DFT results

Mg7Pt2Au2 [Imm2], Li(Mg) center (next to 1 Au, 8 Mg and 3 Pt), doped with 4.76% lithium by DFT-HSE06 -> density of states within about 0.4 eV of the Fermi level 0.277 states/eV per atom
ordered Sc0.625In0.375N [P2/m], neutral V(In) center (site 2 of 2), 32-atom simulation cell, with respect to the elemental phases by DFT-r2SCAN -> defect formation energy 5.38 eV
Zr4WZn3 [P4/mmm], Al(Zn) center (next to 1 W, 5 Zn and 8 Zr), 1 out of 12 by DFT-PBEsol -> substitution energy -0.37 eV
AgCu2PSe4 [I-42m] by DFT (LDA) -> computed band gap 0.19 eV
Ga13N2 [R-3m] by DFT-r2SCAN -> energy of formation 0.03 eV/atom
Ta3W2Mo2(001) surface [P-1], slab thickness = 11.9 Å by rev-vdW-DF2 -> density of states within about 0.2 eV of the Fermi level 0.742 states/eV per atom
GaAl5 [P-3m1], neutral Al(Ga) center, periodic cell with 24 atoms by SCAN -> density of states within about 0.4 eV of the Fermi level 0.392 states/eV per atom
1T-TiS2 [P-3m1] by rVV10 -> density of states within about 0.4 eV of the Fermi level 0.254 states/eV per atom